Simulation summary

HSE12s gives monoclinic Zr2TaCN (space group No. 5) (keeping the Zr2VCN lattice) a density of electronic states g(E) within roughly 0.2 eV on either side of the Fermi level of 0.254 states/eV per atom.

optB88-vdW gives tetragonal Fe3Cu4Ga (space group No. 123) (keeping the Fe3Co4Ga lattice) a density of electronic states g(E) within roughly 0.2 eV on either side of the Fermi level of 0.655 states/eV per atom, a spin polarisation in the vicinity of the Fermi level of -43.52 % and a maximum spin magnetic moment on a single atom of 2.476 μB.

HSE12 predicts that cubic Ti3Rh (space group No. 221) has a density of electronic states g(E) within roughly 0.2 eV on either side of the Fermi level of 0.694 states/eV per atom and a Fermi-surface average of v_F of 4.084 10⁵ m/s.

PBEsol gives hexagonal Ti4CuGaC2 (space group No. 187) a density of electronic states g(E) within roughly 0.2 eV on either side of the Fermi level of 0.698 states/eV per atom.

r2SCAN gives cubic Ba2Sb (space group No. 225) a density of electronic states g(E) within roughly 0.2 eV on either side of the Fermi level of 0.677 states/eV per atom, a Fermi-surface average of v_F of 3.845 10⁵ m/s, a G_VRH of 10.22 GPa, a Young's modulus (Voigt–Reuss–Hill average) of 27.11 GPa, an elastic modulus C11 of 48.04 GPa and an elastic modulus C12 of 15.12 GPa.

HISS gives rhombohedral TaW2B6 (space group No. 166) (ε_[11-20] = -1.5%, uniaxial) a density of electronic states g(E) within roughly 0.2 eV on either side of the Fermi level of 0.230 states/eV per atom, a strain energy of 3.459 meV/atom and a uniaxial stress σ (positive in tension) of -8.818 GPa.

PBEsol gives tetragonal Au2AgPd2Sn (space group No. 115) (keeping the Au2AgIn2Sn lattice) a density of electronic states g(E) within roughly 0.2 eV on either side of the Fermi level of 0.511 states/eV per atom, an intraband plasma frequency ω_p (isotropic average) of 4.005 eV, a free-carrier plasma energy in the ab plane of 4.087 eV, a Drude plasma energy ħω_p along the c axis of 3.837 eV, a direction-averaged resistivity scaling figure of merit (ρ_0λ) of 16.68 10⁻¹⁶ Ω m² and a ρλ perpendicular to the c-axis of 16.59 10⁻¹⁶ Ω m².

rSCAN predicts that cubic PtMn (space group No. 221) (keeping the NiMn lattice) has a density of electronic states g(E) within roughly 0.2 eV on either side of the Fermi level of 0.449 states/eV per atom, a Fermi-surface average of v_F of 6.932 10⁵ m/s, a spin polarisation in the vicinity of the Fermi level of -45.15 % and a maximum spin magnetic moment on a single atom of 3.913 μB. When unstrained PtMn (P4/mmm) is measured, the ordered moment is 4.3 μB (for Mn, atomically ordered).

LDA predicts that cubic MoGe (space group No. 198) has a density of electronic states g(E) within roughly 0.2 eV on either side of the Fermi level of 0.723 states/eV per atom.

HSE06+D3(BJ) gives trigonal Zr3S3Se2Te (space group No. 156) (-1.6% (0001) biaxial strain) a density of electronic states g(E) within roughly 0.2 eV on either side of the Fermi level of 0.145 states/eV per atom, a strain energy of 4.525 meV/atom and an average in-plane normal stress (+ tensile, − compressive) of -2.001 GPa.

BEEF-vdW gives orthorhombic Ir2Rh (space group No. 71) (keeping the Ir2Ni lattice) a density of electronic states g(E) within roughly 0.2 eV on either side of the Fermi level of 0.969 states/eV per atom and a Fermi-surface average of v_F of 5.446 10⁵ m/s.

HSE06 predicts that L11 PdPt (space group R-3m) has a density of electronic states g(E) within roughly 0.2 eV on either side of the Fermi level of 1.190 states/eV per atom and a Fermi-surface average of v_F of 4.662 10⁵ m/s.

WC predicts that cubic AuAgCuZn (space group No. 216) has a density of electronic states g(E) within roughly 0.2 eV on either side of the Fermi level of 0.278 states/eV per atom and a Fermi-surface average of v_F of 12.60 10⁵ m/s.

HSEsol+SOC predicts that cubic Mg6Tl2N (space group No. 225) has a density of electronic states g(E) within roughly 0.2 eV on either side of the Fermi level of 0.377 states/eV per atom.

LDA gives Sr2MnO3 (space group Immm) (+0.5% uniaxial strain along [010]) a density of electronic states g(E) within roughly 0.2 eV on either side of the Fermi level of 0.196 states/eV per atom, a spin polarisation in the vicinity of the Fermi level of -29.59 % and a maximum spin magnetic moment on a single atom of 3.112 μB.

LDA predicts that tetragonal TiRhNi2 (space group No. 139) (at 4.5 GPa) has a density of electronic states g(E) within roughly 0.2 eV on either side of the Fermi level of 1.296 states/eV per atom, a Fermi-surface average of v_F of 1.845 10⁵ m/s, a spin polarisation in the vicinity of the Fermi level of -10.58 % and a maximum spin magnetic moment on a single atom of 0.118 μB.